Q: What does RPBE//r2SCAN+rVV10 give for the etch step (*O)3SiF + Cl(g) → (*O)2SiClF + *O• (Cl• breaking the Si-O back bond, from the Si side) on amorphous-phase SiO2, θ(F) = 4.1 nm⁻² (site with one Si atom initially bonded to one F (1.56 Å) and three O (1.61, 1.62, 1.63 Å), 1.45 nm² surface cell) (remark: r2SCAN+rVV10 missed its lab check on barriers; one patch of a glass that a learned potential made; one site of one small amorphous model; semilocal DFT tends to lower or remove radicals' barriers; the surface is metastable, as it has a lower form)?
A: The reaction barrier with respect to the adsorbed reactant is 0.75 eV, the Eb,rev is 0.44 eV and the overall activation energy, taken as the largest climb from any state to a later one is 1.01 eV.